Simulation summary

According to r²SCAN ΔSCF on r²SCAN+rVV10 geometries, an N atom (in a molecule with no bond to the surface; bonded to 2 C and Hf; one of 3 alike) of intact adsorbed HfCp(NMe2)3 on Ru(0001), with a full layer of H in fcc hollows (coverage 0.99 per nm²) (remark: its lab check passed, but had no case like this; at best metastable, as a reacted form is lower) has a N 1s binding energy (referenced to the Fermi level, calibrated to one measured line) of 397.24 eV.

At the HSE06 ΔSCF on r²SCAN+rVV10 geometries level, an N atom (in C4H12NSi; bonded to 2 C and Si, and to Hf of the surface) of the adsorbed product of the step SiH2(NEt2)2 → SiH2(NEt2)* + NEt2* on clean (-111)-oriented monoclinic HfO2 surface (0.76 nm⁻² coverage) (remark: its lab check passed, but had no case like this; the product may have lower forms) shows a N 1s binding energy (referenced to the vacuum level of the adsorbate-free surface, calibrated to one measured line) of 404.43 eV.

According to PBEsol ΔSCF on r²SCAN+rVV10 geometries, an N atom (bonded to 2 C and Zr, and to W of the surface; one of 2 alike) of intact adsorbed ZrCp(NMe2)3 on bare W(110) (coverage 0.88 per nm²) (remark: its lab check passed, but had no case like this; partly dissociated, with a bond stretched by over 18%) has a N 1s binding energy (referenced to the Fermi level, calibrated to one measured line) of 398.85 eV.

According to PBEsol ΔSCF on r²SCAN+rVV10 geometries, an N atom (in C8H25HfN4; bonded to 2 C and Hf; one of 3 alike) of reacted Hf(NMe2)4 (split into C6H18HfN3 (on O) and C2H7N (with H from the slab, with no bond to the surface)) on AlN(10-10), with one OH on each top Al and one H on each top N (coverage 1.08 per nm²) (remark: its lab check passed, but had no case like this; the surface is metastable, as it has a lower form; other products may be lower) has a N 1s binding energy (referenced to the vacuum level of the adsorbate-free surface, calibrated to one measured line) of 401.80 eV and a ΔE_B(N 1s) relative to the substrate line of -0.07 eV.